EuNiAl9 in P63/mmc by r2SCAN -> calculated electronic band gap 0.0 eV
orthorhombic intermetallic Mo2Rh5Ir in Amm2, no. 38 by r2SCAN -> calculated electronic band gap 0.0 eV
monoclinic K2Mg2Se2S in C2/m, no. 12 by HSE06 -> calculated electronic band gap 3.5 eV
SrPdNpS3 in P21/m by HSE06 -> calculated electronic band gap 0.0 eV
Sc7BCl12 in R3 by HSE06 -> calculated electronic band gap 0.9 eV
tetragonal protactinium plutonium oxide (PaPu4O10) in I4/m, no. 87 by HSE06 -> calculated electronic band gap 0.1 eV
HoYAc2O6 in P21/c by r2SCAN (remark: 4f levels left out) -> calculated electronic band gap 5.0 eV
RbKPt2O4 in Amm2 by HSE06 -> calculated electronic band gap 1.3 eV
orthorhombic scandium hafnium phosphide (ScHf2P) in Cmcm, no. 63 by r2SCAN -> calculated electronic band gap 0.0 eV
trigonal palladium platinum telluride (PdPt2Te6) in P-31m, no. 162 by HSE06 -> calculated electronic band gap 0.0 eV
Ba2LaInTe4 in P2/m by HSE06 -> calculated electronic band gap 0.4 eV
rhombohedral NiFe(PO4)2 in R3, no. 146 by HSE06 -> calculated electronic band gap 1.6 eV
tetragonal HfAsP in P4/nmm, no. 129 by r2SCAN -> calculated electronic band gap 0.0 eV
rhombohedral barium cerium magnesium sulfide (Ba3CeMgS6) in R-3c, no. 167 by r²SCAN+rVV10 -> calculated electronic band gap 1.2 eV
trigonal sodium copper magnesium fluoride (NaCuMgF6) in P312, no. 149 by HSE06 -> calculated electronic band gap 4.3 eV
monoclinic titanium iridium sulfide (TiIrS4) in P2/m, no. 10 by r²SCAN+rVV10 -> calculated electronic band gap 0.0 eV